{"formula": "AlWTiHf2N5", "sg": "Imm2", "case": "+2% uniaxial strain along [010]", "xc": "DFT (r2SCAN)", "longest Hf–neighbour distance in the first coordination sphere [Å]": 2.297, "avg. transverse strain εT [%]": -0.391}
{"formula": "Hf3TiTa4Si4", "sg": "Amm2", "case": "-3% uniaxial strain along [010]", "xc": "DFT (r2SCAN)", "longest Hf–neighbour distance in the first coordination sphere [Å]": 2.773, "avg. transverse strain εT [%]": 0.422}
{"formula": "HfS3", "sg": "P21/m", "case": "+0.5% uniaxial strain along [010]", "xc": "HSE06+D3", "longest Hf–neighbour distance in the first coordination sphere [Å]": 2.694, "avg. transverse strain εT [%]": -0.105}
{"formula": "HfZrI4Cl2", "sg": "C2, no. 5", "case": "(001) in-plane biaxial strain of +1%", "xc": "r2SCAN+D3(BJ)", "longest Hf–neighbour distance in the first coordination sphere [Å]": 2.511, "out-of-plane strain normal to (001) [%]": -0.132}
{"formula": "HfCoSi", "sg": "Pnma, no. 62", "xc": "DFT (r2SCAN)", "longest Hf–neighbour distance in the first coordination sphere [Å]": 3.335}
{"formula": "Hf2Nb3MoN6", "sg": "Amm2", "xc": "DFT (r2SCAN)", "longest Hf–neighbour distance in the first coordination sphere [Å]": 2.310}
{"formula": "Hf2Zr2S5Te3", "sg": "Pm, no. 6", "case": "-1.2% axial strain in the [001] direction", "xc": "r2SCAN+D3(BJ)", "longest Hf–neighbour distance in the first coordination sphere [Å]": 2.887, "avg. transverse strain εT [%]": 0.260}
{"formula": "Ca2HfNb3Ir4", "sg": "C222", "case": "at 6 GPa", "xc": "DFT (r2SCAN)", "longest Hf–neighbour distance in the first coordination sphere [Å]": 2.618, "relative volume variation [%]": -3.553}
{"formula": "HfTiCr4", "sg": "Pmma, no. 51", "case": "-1.5% axial strain in the [100] direction", "xc": "DFT (r2SCAN)", "longest Hf–neighbour distance in the first coordination sphere [Å]": 3.016, "avg. transverse strain εT [%]": 0.512}
{"formula": "CaPb2Hf3O9", "sg": "Cmmm", "case": "at 3 GPa", "xc": "DFT (r2SCAN)", "longest Hf–neighbour distance in the first coordination sphere [Å]": 2.056, "relative volume variation [%]": -1.589}
{"formula": "Hf2CoSi2", "sg": "C2/m, no. 12", "case": "(001) in-plane biaxial strain of +1.5%", "xc": "DFT (r2SCAN)", "longest Hf–neighbour distance in the first coordination sphere [Å]": 3.429, "out-of-plane strain normal to (001) [%]": -0.884}
{"formula": "Sc5HfN6", "sg": "C2/m, no. 12", "case": "-1.5% axial strain in the [100] direction", "xc": "DFT (r2SCAN)", "longest Hf–neighbour distance in the first coordination sphere [Å]": 2.220, "avg. transverse strain εT [%]": 0.290}
{"formula": "HfTiMo2Si4", "sg": "Pmm2, no. 25", "case": "under 1.5 GPa pressure", "xc": "DFT (r2SCAN)", "longest Hf–neighbour distance in the first coordination sphere [Å]": 3.172, "relative volume variation [%]": -0.929}
{"formula": "orthorhombic-I HfO2", "sg": "Pbca", "xc": "DFT (r2SCAN)", "longest Hf–neighbour distance in the first coordination sphere [Å]": 2.201}
{"formula": "Hf6AlGaN2", "sg": "Amm2, no. 38", "case": "-0.8% axial strain in the [001] direction", "xc": "DFT (r2SCAN)", "longest Hf–neighbour distance in the first coordination sphere [Å]": 2.266, "avg. transverse strain εT [%]": 0.215}
{"formula": "HfZr3Ni2Ge2Si2", "sg": "Cm, no. 8", "case": "(010) in-plane biaxial strain of -1.5%", "xc": "DFT (r2SCAN)", "longest Hf–neighbour distance in the first coordination sphere [Å]": 2.967, "out-of-plane strain normal to (010) [%]": 1.402}
{"formula": "HfZr2PdNi3Sb4", "sg": "Pm, no. 6", "case": "(001) in-plane biaxial strain of +1.6%", "xc": "DFT (r2SCAN)", "longest Hf–neighbour distance in the first coordination sphere [Å]": 3.276, "out-of-plane strain normal to (001) [%]": -1.329}
{"formula": "HfZrMo4O16", "sg": "C2", "case": "-1% biaxial strain in the (001) plane", "xc": "DFT (r2SCAN)", "longest Hf–neighbour distance in the first coordination sphere [Å]": 2.258, "out-of-plane strain normal to (001) [%]": 0.754}
{"formula": "HfMoSn2S8", "sg": "C2/m, no. 12", "case": "(001) in-plane biaxial strain of -0.8%", "xc": "DFT (r2SCAN)", "longest Hf–neighbour distance in the first coordination sphere [Å]": 2.546, "out-of-plane strain normal to (001) [%]": 0.329}